DFT results

amorphous InGaZnO4 with 6.9 OH per nm², Ga atom (bonded to 3 C, and to O of the surface) of intact adsorbed GaMe3, coverage 0.86 per nm² by r2SCAN ΔSCF on r2SCAN+rVV10 geometries (remark: its lab check passed, but had no case like this; one small patch, and a learned potential made the glass; the surface is metastable, as it has a lower form; at best metastable, as a reacted form is lower) => Ga 2p3/2 BE shift from the substrate signal -0.66 eV, initial-state component of the Ga 2p3/2 binding energy shift with respect to the substrate line -0.71 eV, Ga 2p3/2 final-state shift vs. the substrate line 0.05 eV